{"compound": "parallel bilayer of GaSe-type AlS on HfS2 midway between AbC AbbA and AbC BccB stacking", "system": "sites lettered from the bottom, anions in capitals, strained to a common lattice", "method": "rev-vdW-DF2", "remark": "not checked against measurements", "energy relative to AbC AbbA stacking [meV per unit cell]": 20.00, "interlayer spacing d (between the facing atomic planes) [angstrom]": 3.174, "potential step ΔV (upper minus lower vacuum) [mV]": 72.0}
{"compound": "bilayer of GaSe-type Ga2SSe (Se-Ga-Ga-S from the bottom) on PtSe2 with its upper layer shifted 5/12 of the cell's long diagonal from AbC CaaC stacking", "system": "sites lettered from the bottom, anions in capitals, strained to a common lattice, AbC AbbA is at 1/3", "method": "r2SCAN+rVV10", "remark": "not checked against measurements", "energy relative to AbC AbbA stacking [meV per unit cell]": 7.80, "interlayer spacing d (between the facing atomic planes) [angstrom]": 3.280, "potential step ΔV (upper minus lower vacuum) [mV]": -58.9}